Task: estimate the r2SCAN result for Ta2Co (I4/mcm).
Answer: density 15.19 g/cm³, energy above competing phases -52 meV/atom and states at Fermi level 0.80 per eV per atom

Task: estimate the r2SCAN result for Au2Cd3 (R-3m).
Answer: density 12.54 g/cm³, energy above competing phases 62 meV/atom, cohesive energy 2.17 eV/atom and states at Fermi level 0.23 per eV per atom

Q: What does r2SCAN give for the holmium sulfide Ho2S3 (Pnma)?
A: The density is 6.67 g/cm³ and the energy above competing phases is 21 meV/atom.
Measurements on Ho2S3 (δ, P21/m) find a density of 6.06 g/cm³.

Q: What does r2SCAN give for InSbO4 (P21/c) (no spin)?
A: The density is 6.81 g/cm³ and the cohesive energy is 4.44 eV/atom.
As measured, InSbO4 (tetragonal, P42/mnm) has a density of 6.89 g/cm³ (calculated from lattice parameters).

Task: estimate the r2SCAN+rVV10 result for zinc-blende AlP.
Answer: density 2.35 g/cm³ and cohesive energy 4.37 eV/atom
Experiment gives it a density of 2.42 g/cm³ (zincblende, 298 K) and a cohesive energy of 4.26 eV per atom (bulk 3D crystal).

Q: What does r2SCAN give for the zinc oxide ZnO?
A: The density is 5.70 g/cm³, the energy above competing phases is -968 meV/atom and the cohesive energy is 3.77 eV/atom.
In experiments on it, the density is 5.7 g/cm³ (zincite) and the cohesive energy is 174 kcal/mol.

Task: estimate the r2SCAN result for intermetallic SrLa4Pt4 (Pnma).
Answer: density 9.89 g/cm³, energy above competing phases 49 meV/atom, cohesive energy 5.56 eV/atom and states at Fermi level 0.74 per eV per atom

Task: estimate the r2SCAN+rVV10 result for the niobium sulfide Nb14S5 (Pnma).
Answer: density 7.82 g/cm³, energy above competing phases -11 meV/atom, cohesive energy 6.48 eV/atom and states at Fermi level 0.50 per eV per atom

Task: estimate the r2SCAN result for the iron titanium oxide Fe2TiO5 (C2/c).
Answer: density 4.80 g/cm³, energy above competing phases 35 meV/atom and cohesive energy 5.79 eV/atom
Experimentally, it has a density of 4.81 g/cm³ (monoclinic, V3O5 type, single crystal, directly measured density, not X-ray).

Task: estimate the r2SCAN result for intermetallic MoPd3 (R-3m).
Answer: density 11.49 g/cm³, energy above competing phases 55 meV/atom, cohesive energy 4.50 eV/atom and states at Fermi level 1.18 per eV per atom

Task: estimate the r2SCAN result for karrooite (MgTi2O5) (Cmcm).
Answer: density 3.66 g/cm³, energy above competing phases -2 meV/atom and cohesive energy 6.44 eV/atom
In the lab, it shows a density of 3.66 g/cm³ (theoretical full density).

Task: estimate the r2SCAN result for the strontium lanthanum platinum boride SrLaPt8B2 (P6/mmm).
Answer: density 15.03 g/cm³, energy above competing phases -16 meV/atom, cohesive energy 6.12 eV/atom and states at Fermi level 0.28 per eV per atom

Q: What does r2SCAN+rVV10 give for SbSe2 (C2/m)?
A: The density is 5.62 g/cm³, the energy above competing phases is -2 meV/atom and the cohesive energy is 2.96 eV/atom.

Q: What does r2SCAN+rVV10 give for the copper niobium telluride Cu3NbTe4 (I-42m)?
A: The density is 6.20 g/cm³, the energy above competing phases is 221 meV/atom and the cohesive energy is 3.76 eV/atom.

Task: estimate the r2SCAN result for CsAlTiO4 (Imm2).
Answer: density 3.50 g/cm³, energy above competing phases 13 meV/atom and cohesive energy 5.96 eV/atom

Q: What does r2SCAN give for the yttrium indium oxide Y4In2O9 (P21/c)?
A: The density is 5.48 g/cm³, the energy above competing phases is 126 meV/atom and the cohesive energy is 6.19 eV/atom.